Calculated properties

Crystal & Space group & Case & Theory & Remark & Result \\
\hline
Mg2Ir5BeB2 & #127 & r2SCAN-optimized geometry & DFT-PBEsol & - & ρ₀λ product along a (constant mean free path approximation) 21.1 ×10⁻¹⁶ Ω m²; ρλ along the c axis at constant λ 6.27 ×10⁻¹⁶ Ω m²; ρ·λ (constant-MFP model, with ρ taken as 3/Tr σ) 11.8 ×10⁻¹⁶ Ω m² \\
interstitial boron impurity at the [1-10]-axis (112) symmetric tilt boundary in θ-CuAl2 & - & with 1.21 solute atoms per square nanometre & PBEsol + Landauer transport & the same calculation in r2SCAN missed its lab check on pure metals' clean boundaries; may include another fault beside the boundary; a lower structure may exist; the solute hardly binds there; the solute's site lies off the boundary plane; may not be converged & RA_doped − RA_clean 0.15 fΩ m²; AR 0.666 fΩ m²; ⟨R⟩, average electron reflection probability 40.6 %; specific Landauer conductance (per unit area) 0.6107 ×10¹⁵ S/m² \\
aqueous complexation reaction [Cr(H2O)6]³⁺ + H3SiO4⁻ = [Cr(H3SiO4)(H2O)5]²⁺ + H2O & - & ligand, in any protonation state: silicate & r²SCAN-D4/SMD//B3LYP-D4 with 12 explicit outer waters & the same calculation in ωB97M-V/SMD missed its lab check; the method's mean absolute error on like measurements is 1.9 log units & log10 of the stability constant at 25 °C 4.4 \\
amorphous SiO2 on amorphous InGaZnO4 & - & O atom (bonded to 1 Sn at 1.92 Å and 2 In at 2.15 to 2.18 Å; bonded to the added Sn; 1.1 Å into the amorphous InGaZnO4 from the interface) at Sn on Ga's site with added H (charge +2; 3.1 Å into the amorphous InGaZnO4 from the interface) in a stack & PBEsol ΔSCF on HSE06 geometries & atoms' shifts narrowly missed their lab check; one small model of the interface & O 1s binding energy shift with respect to the same atom without the defect 0.86 eV; initial-state part of the defect-induced O 1s BE shift (same atom, with vs. without the defect) 0.97 eV; contribution of final-state screening to the oxygen 1s XPS shift compared with the same atom without the defect -0.11 eV \\
diamond-cubic Ge & Fd-3m & Fe on Ge's site, net spin 2 μB at charge 0 and 3 μB at charge -1, in a metastable form at charge -1 & DFT-HSE06 & the spin is unsure; may be a broken-symmetry spin state; depends on the cell's size; such barriers missed their lab check, and real ones can be far lower & Marcus barrier for hole capture in charge state -1 0.09 eV \\
a-In-Ga-Zn-O (In:Ga:Zn = 3:2:1) containing an H_i defect & - & 174-atom supercell, sample 6, EF at the CBM, referenced to ½H2 & HISS & a learned potential made the glass; the activation energy is too high, to judge by measurements & sum of the lowest formation energy and the long-range migration barrier, charge +1 0.54 eV \\
InGaZnO4:Al (R3m) at a doping concentration of 4.9×10²⁰ cm⁻³ (4% of In replaced) & - & Ga and Zn on separate crystal planes, periodically arranged neutral dopants, cell fixed to the undoped r2SCAN one, spin-orbit interaction omitted & DFT-r2SCAN & not checked against measurements & calculated undoped band-gap energy Eg0 1.749 eV; calculated gap between occupied and unoccupied bands of the doped supercell at the sampled k-points 1.752 eV \\
ZrTi2O & #65 & cell edges c, a, b in order of increasing length & RPBE + Boltzmann transport with electron-phonon scattering & the same calculation in r2SCAN missed its lab check on Hall coefficients for a constant mean free path & ordinary Hall coefficient for B ∥ a and ωcτ ≪ 1 at 295 K (RH < 0 for electrons) -0.783 ×10⁻¹⁰ m³/C; ordinary RH at 295 K (H ∥ b, low-field limit, negative if electron-like) 1.84 ×10⁻¹⁰ m³/C; ordinary Hall coefficient R0 in the low-field limit (T = 295 K, H ∥ c, negative for electrons) -3.02 ×10⁻¹⁰ m³/C; orientation-averaged normal Hall coefficient at 295 K (low field, negative for n-type conduction) -0.653 ×10⁻¹⁰ m³/C; μ_Hall (295 K, e-ph scattering only, from direction-averaged quantities) 1.9 cm²/(V s) \\
GaAs (F-43m) at a substitutional Si doping level of 6.9×10²⁰ cm⁻³ (As-site dopant fraction x = 3.12%) & - & periodic charge-neutral doping, pristine r2SCAN lattice constants, SOC not included & TASK on r²SCAN geometries & not checked against measurements & EV − EF (undoped host with the same number of holes in jellium) 0.235 eV \\
electrode reaction [Ge(OH)3(H2O)2]⁺ + 2 e⁻ = [Ge(OH)3]⁻ + 2 H2O in water & - & - & LC-ωPBE-D3(BJ)/SMD//B3LYP-D4 with no outer waters and a literature proton hydration energy & the same calculation in ωB97M-V/SMD missed its lab check; the method's mean absolute error on like measurements is 0.44 V & standard half-cell reduction potential versus SHE -0.34 V \\
an intermediate of the gas-phase ligand exchange MoCl5 + BH3 → MoHCl4 + BH2Cl & - & doublet, with both the old and the new bonds & PW6B95-D3(BJ)//ωB97X-D3(BJ) & not checked against measurements & ΔH_298 with respect to the isolated reactants -91.2 kJ mol⁻¹ \\
Ti(C5H5)Cl3(ad) + AlH2(ad) → Ti(C5H5)Cl2(ad) + AlH2Cl(ad) on Al3Ti(110) (Al-terminated) & - & - & optB88-vdW//rev-vdW-DF2 & this method puts whole depositions too far uphill & surface reaction energy ΔE, each adsorbate in its own cell -1.06 eV \\
rock-salt MgO supercell with 1 of its 16 Mg atoms replaced by Ca & - & stress-free, space group Im-3m, pseudocubic axes a ≤ b ≤ c & DFT (LDA) & the same calculation in PBEsol on the r2SCAN+rVV10 structure missed its lab check & ε∞,aa 3.19; high-frequency relative permittivity ε∞ in the b direction 3.19; c-axis electronic dielectric constant 3.19 \\
wurtzite AlN & #186 & Li_Al–H_i complex, charge 0, Cs but nearly C3v symmetry, local vibrational mode: the only one, mainly a stretch of N-H & DFT-r2SCAN & - & deuterium isotopic shift Δν in the harmonic approximation (D substituted for the defect H) -961.6 cm^-1; harmonic frequency ratio r = ω(H)/ω(D) for deuterium substitution of the defect's hydrogen 1.374; isotopic shift in harmonic frequency on replacing ¹⁴N with ¹⁵N at a site 1.01 Å from the defect's H -6.7 cm^-1 \\
CoAl & #221 & S_i, lowest-energy site, S coordinated by 4 Co and 2 Al & DFT-r2SCAN & run without spin, though r2SCAN would give the crystal moments & minimum S-Co distance 2.00 Å; minimum S-Al distance 2.06 Å; S offset from the nearest ideal Al position 1.50 Å \\
a-InGaZnO4 at a low density of 5.24 g/cm³ & - & O atom (bonded to 4 In; to 2 In and 1 Ga without the defect; 2.11 Å from the defect) at an O vacancy holding one H (charge -1; as H on metal; the missing O was bonded to 2 In and 1 Ga; nearest metals In at 1.6 Å, In at 2.0 Å, In at 2.9 Å, In at 3.5 Å and Ga at 3.5 Å) & DFT-r2SCAN & not checked against measurements; a learned potential made the glass; metals trap two of the electrons, and in HSE06 such forms are almost never as stable as charge +1; without the cell's charged background, about 0.2 eV higher per unit of positive charge; with the core hole its sign may differ & initial-state O 1s binding energy relative to the average for oxygen in the defect-free film -0.08 eV; ΔEB(O 1s, initial state) with respect to the same site in the defect-free cell -0.15 eV \\
supported Ir_3 cluster on 1L PtSe2 (1T polytype) & - & adsorbed without reacting with the surface & DFT-PBEsol & the same calculation in r2SCAN+rVV10 missed its lab check; rests on an intact structure that is metastable against reacting with the surface; the flat form isn't level & energy of the heaped or upright form less the flat-lying form -0.12 eV \\
amorphous In2O3 & - & O atom (bonded to 4 In at 2.11 to 2.44 Å), defect-free, quenched sample 4 & LAK on r²SCAN geometries & such values missed their lab check; a learned potential made the glass & ¹⁷O C_Q -2.71 MHz \\
clean copper (111) surface & - & reaction SiH3(nBu) → SiH2(nBu)* + H* (SiH3(nBu) = butylsilane), supercell area of 0.88 nm² & r²SCAN+rVV10 & not checked against measurements & reaction energy before product desorption, relative to the separated reactants, with the surface annealed -1.54 eV \\
the aqueous cleavage of the Si-H bond of Si(BH3⁻)(SiH3)(OH)-H (a cluster model of silicon with boron) by OH⁻ & - & 3 further explicit waters, etchant at 1 mol/L, associative path & LC-ωPBE-D3(BJ)/SMD//B3LYP-D4 & this method missed its lab check; continuum solvation is poor at so high a charge & ΔG of the reactant complex vs. separated reactants (25 °C) 25.0 kJ mol⁻¹; activation free energy from the separated reactants to the first transition state (Si–O bond formation) at 25 °C 74.8 kJ mol⁻¹; free energy of intermediate 1 (adduct) at 25 °C with respect to the separated reactants 70.1 kJ mol⁻¹; Gibbs free energy change ΔG on going from the separated reactants to the second TS (Si–H scission) at 25 °C 85.1 kJ mol⁻¹; Gibbs free energy change at 25 °C from the separated reactants to the second intermediate, with the bond broken and a new group bonded to the central atom 40.0 kJ mol⁻¹; Gibbs free energy change at 25 °C from the isolated reactants to the third transition state (transfer of hydrogen) 47.6 kJ mol⁻¹ \\
Al0.83Sc0.17N (wurtzite), Lu content 4.17% of cation sites & - & stress-free, single Al38Sc8Lu2N48 special quasirandom structure, collective polarization reversal through the hexagonal-BN-like intermediate & HSE06 on r²SCAN+rVV10 geometries & not checked against measurements & polarization switching barrier 149.5 meV per formula unit \\
Al interstitial in a-Si4O5N2 & - & Fermi level at the middle of the band gap & PBEsol on r²SCAN geometries & not checked against measurements; a learned potential made the glass & lowest-energy charge state 1 e \\
gaseous Mo(allyl)3 & - & name: tris(allyl)molybdenum & ωB97M-V//ωB97X-D3(BJ) & - & contribution of molybdenum 4d atomic orbitals to the molecular orbital that loses an electron on vertical ionization 63 %; contribution of carbon 2p atomic orbitals to the molecular orbital that loses an electron on vertical ionization 28 %; contribution of hydrogen 1s atomic orbitals to the molecular orbital that loses an electron on vertical ionization 6 %; RMS radius of the orbital vacated by vertical ionization 1.7 Å \\
silicon (100) surface in the 2×1 reconstruction with one chlorine atom bonded to each dimer atom & - & reacted 3-hexyne (turned into C6H10Cl (with Cl from the slab, on Si)), areal coverage of 0.85 per square nanometer & r²SCAN on r²SCAN+rVV10 geometries & other products may be lower & adsorbate-induced vacuum level shift relative to the adsorbate-free surface -0.75 eV \\
the hcp Os(0001) / fcc Rh(111) junction & - & listed from the bottom up, strained by up to 0.9%, close-packed rows parallel & DFT-r2SCAN & an idealized interface & net Bader charge per unit area of the lower Os 1.0 e/nm²; net charge per unit area of the top Rh from Bader analysis -1.0 e/nm² \\
Ge(OSiH3)2(SiH3)-SiH3 + OH⁻(aq) (Ge–Si cleavage, cluster model of SiGe under native oxide) & - & 3 extra explicit H2O, [etchant] = 1 M, associative pathway & ωB97M-V/SMD//B3LYP-D4 & this method missed its lab check; rough, as its top isn't a saddle; ωB97M-V's barriers for Ge and SiGe are far above those from measured etch rates & gas-phase electronic term ΔE‡_gas of the Gibbs energy of activation at 25 °C 92.2 kJ mol⁻¹; implicit-solvent correction to the activation free energy at 25 °C -5.7 kJ mol⁻¹; ZPE part of the Gibbs barrier (25 °C) -8.8 kJ mol⁻¹; thermal contribution to the activation enthalpy (excluding zero-point energy) at 25 °C 1.2 kJ mol⁻¹; entropic component of the activation free energy (−TΔS, 25 °C) -4.8 kJ mol⁻¹ \\
a-InGaZnO (In:Ga:Zn = 1:2:1) & - & Ga atom (bonded to 5 O at 1.88 to 2.04 Å), defect-free, melt-quenched sample 2 & DFT-r2SCAN & such values missed their lab check; a learned potential made the glass & gallium-71 quadrupolar coupling C_Q 7.6 MHz; η (EFG) 0.36 \\
SiHMe3 adsorbed on β-Si3N4(0001) with 6.0 NH2 and 6.0 NH per nm² & - & non-dissociative adsorption, θ = 0.67 nm⁻² & HSE06-D3//r²SCAN+rVV10 & not checked against measurements & ΔE_ads (negative means binding) -0.47 eV \\
gas-phase reaction As(SiH3)3 → As(SiH3)2 + SiH3 & - & - & ωB97M-V//PBE0-D3(BJ) & - & bond dissociation enthalpy at 298 K 283.0 kJ mol⁻¹; reaction Gibbs free energy at 298 K and 1 bar 232 kJ mol⁻¹; reaction Gibbs free energy at 500 K and 1 bar 197 kJ mol⁻¹; reaction Gibbs free energy at 700 K and 1 bar 163 kJ mol⁻¹ \\
sapphire (Al2O3) & - & Ga_Al–N_O complex, q = -1 & DFT-r2SCAN & such values missed their lab check & initial-state ΔBE(O 1s) vs. defect-free crystal (single atom at r = 3.1 Å from defect center) -0.49 eV; initial-state ΔBE(O 1s) vs. defect-free crystal (single atom at r = 3.3 Å from defect center) -0.70 eV; initial-state ΔBE(O 1s) vs. defect-free crystal (single atom at r = 3.4 Å from defect center) -0.61 eV \\
Al(hfac) adsorbed on Rh(111) & - & hfac: hexafluoroacetylacetonate & rev-vdW-DF2 & - & net Bader charge of the adsorbate 0.28 e; change in work function due to adsorption of one adsorbate per 1.57 nm² 0.06 eV; harmonic ν_max of the adsorbate 3044 cm^-1 \\
reaction intermediate of WF6 + AlH(CH3)2 → WHF5 + Al(CH3)2F (ligand exchange, gas phase) & - & in the singlet state, with the new bonds and those yet to be cleaved & PW6B95-D3(BJ)//ωB97X-D3(BJ) & not checked against measurements & ΔH_298 with respect to the isolated reactants -96.8 kJ mol⁻¹ \\